We ran ωB97M-V//ωB97X-D3(BJ) on the gas-phase protolysis Pt(MeCp)(CH3)3 + (CH3)2NNH2 → Pt(CH3N(CH3)NH)(MeCp)(CH3)2 + CH4 and found that its Eckart tunnelling factor κ at 100 °C for the highest TS is 9.5, its Eckart tunnelling factor κ at 200 °C for the highest TS is 3.2, its Eckart tunnelling factor κ at 300 °C for the highest TS is 2.1 and its Eckart tunnelling factor κ at 400 °C for the highest TS is 1.7.
We ran ωB97M-V//ωB97X-D3(BJ) on the gas-phase ligand exchange InCl3 + GeH4 → InHCl2 + GeH3Cl and found that its Eckart tunnelling factor κ at 100 °C for the highest TS is 1.1, its Eckart tunnelling factor κ at 200 °C for the highest TS is 1.1, its Eckart tunnelling factor κ at 300 °C for the highest TS is 1 and its Eckart tunnelling factor κ at 400 °C for the highest TS is 1.
When the gas-phase protolysis Ti(CH3)2Cp2 + HCOOH → Ti(HCOO)(CH3)Cp2 + CH4 is calculated with ωB97M-V//ωB97X-D3(BJ), the Eckart tunnelling factor κ at 100 °C for the highest TS is 2.2, the Eckart tunnelling factor κ at 200 °C for the highest TS is 1.6, the Eckart tunnelling factor κ at 300 °C for the highest TS is 1.4 and the Eckart tunnelling factor κ at 400 °C for the highest TS is 1.3.
When the gas-phase oxidative addition NbHCp2 + H2O → NbH2Cp2(OH) is calculated with ωB97M-V//ωB97X-D3(BJ), the Eckart tunnelling factor κ for the highest singlet-path TS at 100 °C is 3.4, the Eckart tunnelling factor κ for the highest singlet-path TS at 200 °C is 2.1, the Eckart tunnelling factor κ for the highest singlet-path TS at 300 °C is 1.6 and the Eckart tunnelling factor κ for the highest singlet-path TS at 400 °C is 1.4.
When Cl + Nb(CH₃)₃Cl₂ → HCl + Nb(CH₂)(CH₃)₂Cl₂ (abstraction, gas phase) is calculated with ωB97M-V//ωB97X-D3(BJ), the Eckart tunnelling factor κ at 100 °C for the highest TS is 1, the Eckart tunnelling factor κ at 200 °C for the highest TS is 1, the Eckart tunnelling factor κ at 300 °C for the highest TS is 1 and the Eckart tunnelling factor κ at 400 °C for the highest TS is 1.
When the gas-phase ligand exchange Ti(CH3)2Cp2 + Si2H6 → TiH(CH3)Cp2 + CH3SiH2SiH3 is calculated with ωB97M-V//ωB97X-D3(BJ), the Eckart tunnelling factor κ at 100 °C for the highest TS is 1, the Eckart tunnelling factor κ at 200 °C for the highest TS is 1, the Eckart tunnelling factor κ at 300 °C for the highest TS is 1 and the Eckart tunnelling factor κ at 400 °C for the highest TS is 1.
When the gas-phase ligand exchange MoO2I2 + BCl3 → MoO2ClI + BCl2I is calculated with ωB97M-V//ωB97X-D3(BJ), the Eckart tunnelling factor κ at 100 °C for the highest TS is 1, the Eckart tunnelling factor κ at 200 °C for the highest TS is 1, the Eckart tunnelling factor κ at 300 °C for the highest TS is 1 and the Eckart tunnelling factor κ at 400 °C for the highest TS is 1.
When the gas-phase ligand exchange VOCl₃ + (CH₃)₃CNH₂ → VO((CH₃)₃CNH)Cl₂ + HCl is calculated with ωB97M-V//ωB97X-D3(BJ), the Eckart tunnelling factor κ at 100 °C for the highest TS is 2, the Eckart tunnelling factor κ at 200 °C for the highest TS is 1.5, the Eckart tunnelling factor κ at 300 °C for the highest TS is 1.3 and the Eckart tunnelling factor κ at 400 °C for the highest TS is 1.2.
We ran ωB97M-V//ωB97X-D3(BJ) on the gas-phase ligand exchange MoO2I2 + Al(N(CH3)2)3 → MoO2(N(CH3)2)I + Al(N(CH3)2)2I and found that its Eckart tunnelling factor κ at 100 °C for the highest TS is 1, its Eckart tunnelling factor κ at 200 °C for the highest TS is 1, its Eckart tunnelling factor κ at 300 °C for the highest TS is 1 and its Eckart tunnelling factor κ at 400 °C for the highest TS is 1.
When the gas-phase silylation CuI + SiH2Cl2 → Cu(SiHCl2) + HI is calculated with ωB97M-V//ωB97X-D3(BJ), the Eckart tunnelling factor κ at 100 °C for the highest TS is 1, the Eckart tunnelling factor κ at 200 °C for the highest TS is 1, the Eckart tunnelling factor κ at 300 °C for the highest TS is 1 and the Eckart tunnelling factor κ at 400 °C for the highest TS is 1.
We ran ωB97M-V//ωB97X-D3(BJ) on the gas-phase abstraction Hf(N(CH3)2)4 + CH3 → Hf(CH3NCH2)(N(CH3)2)3 + CH4 and found that its Eckart tunnelling factor κ at 100 °C for the highest TS is 4.5, its Eckart tunnelling factor κ at 200 °C for the highest TS is 2.4, its Eckart tunnelling factor κ at 300 °C for the highest TS is 1.8 and its Eckart tunnelling factor κ at 400 °C for the highest TS is 1.5.
We ran ωB97M-V//ωB97X-D3(BJ) on the gas-phase ligand exchange GaF3 + GeH4 → GaHF2 + GeH3F and found that its Eckart tunnelling factor κ at 100 °C for the highest TS is 1.1, its Eckart tunnelling factor κ at 200 °C for the highest TS is 1, its Eckart tunnelling factor κ at 300 °C for the highest TS is 1 and its Eckart tunnelling factor κ at 400 °C for the highest TS is 1.
We ran ωB97M-V//ωB97X-D3(BJ) on the gas-phase ligand exchange Rh(hfac)(CO)2 + SiH(CH3)3 → RhH(CO)2 + Si(CH3)3(OC(CF3)(CHC(CF3)(O))) (hfac: hexafluoroacetylacetonate) and found that its Eckart tunnelling factor κ at 100 °C for the highest TS is 1, its Eckart tunnelling factor κ at 200 °C for the highest TS is 1, its Eckart tunnelling factor κ at 300 °C for the highest TS is 1 and its Eckart tunnelling factor κ at 400 °C for the highest TS is 1.
We ran ωB97M-V//ωB97X-D3(BJ) on the gas-phase abstraction Co(Me-amd)2 + CH3 → Co(CH3NC(CH3)NCH2)(Me-amd) + CH4 (Me-amd: N,N'-dimethylacetamidinate) and found that its Eckart tunnelling factor κ at 100 °C for the highest TS is 6.1, its Eckart tunnelling factor κ at 200 °C for the highest TS is 2.8, its Eckart tunnelling factor κ at 300 °C for the highest TS is 1.9 and its Eckart tunnelling factor κ at 400 °C for the highest TS is 1.6.
We ran ωB97M-V//ωB97X-D3(BJ) on the exchange reaction Ti(CH₃)Cl₃(g) + SiH(CH₃)₃(g) → TiH(CH₃)Cl₂(g) + SiCl(CH₃)₃(g) and found that its Eckart tunnelling factor κ at 100 °C for the highest TS is 1, its Eckart tunnelling factor κ at 200 °C for the highest TS is 1, its Eckart tunnelling factor κ at 300 °C for the highest TS is 1 and its Eckart tunnelling factor κ at 400 °C for the highest TS is 1.
We ran ωB97M-V//ωB97X-D3(BJ) on the gas-phase oxidative addition Mo(EtCp)2 + CH4 → MoH(EtCp)2(CH3) and found that its Eckart tunnelling factor κ for the highest singlet-path TS at 100 °C is 1.6, its Eckart tunnelling factor κ for the highest singlet-path TS at 200 °C is 1.3, its Eckart tunnelling factor κ for the highest singlet-path TS at 300 °C is 1.2 and its Eckart tunnelling factor κ for the highest singlet-path TS at 400 °C is 1.2.
When the protonolysis reaction MoF₆(g) + CH₃SH(g) → Mo(CH₃S)F₅(g) + HF(g) is calculated with ωB97M-V//ωB97X-D3(BJ), the Eckart tunnelling factor κ at 100 °C for the highest TS is 1.5, the Eckart tunnelling factor κ at 200 °C for the highest TS is 1.3, the Eckart tunnelling factor κ at 300 °C for the highest TS is 1.2 and the Eckart tunnelling factor κ at 400 °C for the highest TS is 1.1.
We ran ωB97M-V//ωB97X-D3(BJ) on the protonolysis reaction SiCl₄(g) + HBr(g) → SiBrCl₃(g) + HCl(g) and found that its Eckart tunnelling factor κ at 100 °C for the highest TS is 1.1, its Eckart tunnelling factor κ at 200 °C for the highest TS is 1.1, its Eckart tunnelling factor κ at 300 °C for the highest TS is 1 and its Eckart tunnelling factor κ at 400 °C for the highest TS is 1.
When the protonolysis reaction BBr₃(g) + CH₃C(O)OH(g) → BBr₂OC(CH₃)(O)(g) + HBr(g) is calculated with ωB97M-V//ωB97X-D3(BJ), the Eckart tunnelling factor κ at 100 °C for the highest TS is 1, the Eckart tunnelling factor κ at 200 °C for the highest TS is 1, the Eckart tunnelling factor κ at 300 °C for the highest TS is 1 and the Eckart tunnelling factor κ at 400 °C for the highest TS is 1.
When the gas-phase protolysis Ti(N(CH3)2)3Cp + HCOOH → Ti(N(CH3)2)3(HCOO) + CpH is calculated with ωB97M-V//ωB97X-D3(BJ), the Eckart tunnelling factor κ at 100 °C for the highest TS is 4.9, the Eckart tunnelling factor κ at 200 °C for the highest TS is 2.5, the Eckart tunnelling factor κ at 300 °C for the highest TS is 1.8 and the Eckart tunnelling factor κ at 400 °C for the highest TS is 1.5.
When the gas-phase ligand exchange NiCp(NO) + AlCl3 → NiCl(NO) + AlCpCl2 is calculated with ωB97M-V//ωB97X-D3(BJ) (remark: spin-contaminated), the Eckart tunnelling factor κ at 100 °C for the highest TS is 1, the Eckart tunnelling factor κ at 200 °C for the highest TS is 1, the Eckart tunnelling factor κ at 300 °C for the highest TS is 1 and the Eckart tunnelling factor κ at 400 °C for the highest TS is 1.
When the exchange reaction Mo(CH₃)Cl₄(g) + Al(CH₃)₃(g) → Mo(CH₃)₂Cl₃(g) + Al(CH₃)₂Cl(g) is calculated with ωB97M-V//ωB97X-D3(BJ), the Eckart tunnelling factor κ at 100 °C for the highest TS is 1, the Eckart tunnelling factor κ at 200 °C for the highest TS is 1, the Eckart tunnelling factor κ at 300 °C for the highest TS is 1 and the Eckart tunnelling factor κ at 400 °C for the highest TS is 1.
When the protonolysis reaction TiCl₃F(g) + HF(g) → TiCl₂F₂(g) + HCl(g) is calculated with ωB97M-V//ωB97X-D3(BJ), the Eckart tunnelling factor κ at 100 °C for the highest TS is 1.2, the Eckart tunnelling factor κ at 200 °C for the highest TS is 1.1, the Eckart tunnelling factor κ at 300 °C for the highest TS is 1.1 and the Eckart tunnelling factor κ at 400 °C for the highest TS is 1.1.
When the gas-phase protolysis Ru(CH3)Cp(CO)2 + HI → Ru(CH3)I(CO)2 + CpH is calculated with ωB97M-V//ωB97X-D3(BJ), the Eckart tunnelling factor κ at 100 °C for the highest TS is 1.1, the Eckart tunnelling factor κ at 200 °C for the highest TS is 1.1, the Eckart tunnelling factor κ at 300 °C for the highest TS is 1 and the Eckart tunnelling factor κ at 400 °C for the highest TS is 1.
When the protonolysis reaction MoO(OH)₂Cl₂(g) + H₂O(g) → MoO(OH)₃Cl(g) + HCl(g) is calculated with ωB97M-V//ωB97X-D3(BJ), the Eckart tunnelling factor κ at 100 °C for the highest TS is 1, the Eckart tunnelling factor κ at 200 °C for the highest TS is 1, the Eckart tunnelling factor κ at 300 °C for the highest TS is 1 and the Eckart tunnelling factor κ at 400 °C for the highest TS is 1.
When the gas-phase protolysis NbH3Cp2 + HCOOH → NbH3(HCOO)Cp + CpH is calculated with ωB97M-V//ωB97X-D3(BJ), the Eckart tunnelling factor κ at 100 °C for the highest TS is 2.3, the Eckart tunnelling factor κ at 200 °C for the highest TS is 1.7, the Eckart tunnelling factor κ at 300 °C for the highest TS is 1.4 and the Eckart tunnelling factor κ at 400 °C for the highest TS is 1.3.
We ran ωB97M-V//ωB97X-D3(BJ) on F + Al(CH₃)₂Cl → HF + Al(CH₂)(CH₃)Cl (abstraction, gas phase) and found that its Eckart tunnelling factor κ at 100 °C for the highest TS is 1, its Eckart tunnelling factor κ at 200 °C for the highest TS is 1, its Eckart tunnelling factor κ at 300 °C for the highest TS is 1 and its Eckart tunnelling factor κ at 400 °C for the highest TS is 1.
We ran ωB97M-V//ωB97X-D3(BJ) on the gas-phase abstraction Hf(CH3O)4 + CH3 → Hf(CH3O)3(HCHO) + CH4 and found that its Eckart tunnelling factor κ at 100 °C for the highest TS is 8.1, its Eckart tunnelling factor κ at 200 °C for the highest TS is 3.4, its Eckart tunnelling factor κ at 300 °C for the highest TS is 2.2 and its Eckart tunnelling factor κ at 400 °C for the highest TS is 1.8.
When the gas-phase oxidative addition Pt(acac)2 + CH3CH2I → Pt(C2H5)(acac)2I (acac: acetylacetonate) is calculated with ωB97M-V//ωB97X-D3(BJ), the Eckart tunnelling factor κ at 100 °C for the highest TS is 1.1, the Eckart tunnelling factor κ at 200 °C for the highest TS is 1, the Eckart tunnelling factor κ at 300 °C for the highest TS is 1 and the Eckart tunnelling factor κ at 400 °C for the highest TS is 1.
When the homogeneous gas-phase addition reaction Ta((CH₃)₃CN)(N(CH₃)₂)3 + BCl₃ → Ta(BCl₂NC(CH₃)₃)(N(CH₃)₂)3Cl is calculated with ωB97M-V//ωB97X-D3(BJ), the Eckart tunnelling factor κ at 100 °C for the highest TS is 1, the Eckart tunnelling factor κ at 200 °C for the highest TS is 1, the Eckart tunnelling factor κ at 300 °C for the highest TS is 1 and the Eckart tunnelling factor κ at 400 °C for the highest TS is 1.
When the gas-phase addition pathway from RuOF₄ + HI to Ru(OH)F₄I is calculated with ωB97M-V//ωB97X-D3(BJ) (remark: spin-contaminated), the Eckart tunnelling factor κ for the highest singlet-path TS at 100 °C is 7.5, the Eckart tunnelling factor κ for the highest singlet-path TS at 200 °C is 2.9, the Eckart tunnelling factor κ for the highest singlet-path TS at 300 °C is 2 and the Eckart tunnelling factor κ for the highest singlet-path TS at 400 °C is 1.6.
When the gas-phase abstraction Pt(CH3)3Cp + CH3 → Pt(CH2)(CH3)2Cp + CH4 is calculated with ωB97M-V//ωB97X-D3(BJ), the Eckart tunnelling factor κ at 100 °C for the highest TS is 12, the Eckart tunnelling factor κ at 200 °C for the highest TS is 4.2, the Eckart tunnelling factor κ at 300 °C for the highest TS is 2.6 and the Eckart tunnelling factor κ at 400 °C for the highest TS is 2.